{"compound": "MgIn2Bi", "space_group": "P4/mmm", "system": "Ge substituting for In, 1 in 16", "method": "GGA-PBEsol", "remark": "doubtful", "DOS near EF (about ±0.4 eV) [states/eV per atom]": 0.440}
{"compound": "V4O9Br", "space_group": "#1", "system": "distant pair", "method": "GGA-PBEsol", "shortest Br–Br distance [Å]": 3.591}
{"compound": "TaWMo", "space_group": "#107", "method": "PET-OMAD-S (machine-learned potential)", "V/N [A^3/atom]": 16.1}
{"compound": "YSc4In2N7", "space_group": "#12", "system": "Lu dopant on a Sc site (site 1 of 2), 12.5% Lu doping", "method": "HSE", "a [Å]": 10.70, "b [Å]": 3.271, "c lattice constant [Å]": 9.861, "average nearest-neighbor distance at the 6-coordinate dopant site [Å]": 2.323, "ΔV_atom/V_atom [%]": 1.286}
{"compound": "Au3Ag2In", "space_group": "#10", "system": "(001) facet, film thickness 6.4 Å", "method": "PET-OMAD-S (machine-learned potential)", "remark": "doubtful", "surface formation energy [J m-2]": 0.88}
{"compound": "Ca2MnBiO6", "space_group": "#12", "system": "(010) facet, film thickness 11.1 Å", "method": "r²SCAN", "remark": "not the ground state", "work function Φ [eV]": 5.05}
{"compound": "MgSc2MoO6", "space_group": "#146", "system": "Sb dopant on a Mg site, 1 out of 4", "method": "GGA-PBEsol", "net spin magnetic moment per cell [μB]": 9, "maximum spin magnetic moment on a single atom [μB]": 1.418}
{"compound": "LaZrPd2Sb2", "system": "(11-20) film, about 9 Å thick (on the ordered crystal's own axes), with Ce for the outermost La", "method": "GGA-PBEsol", "average nearest-neighbor distance [Å]": 2.748, "height difference Δz between the highest and lowest atoms [Å]": 7.295, "minimum distance d_min from a substitution site to any atom in the rest of the slab [Å]": 3.086}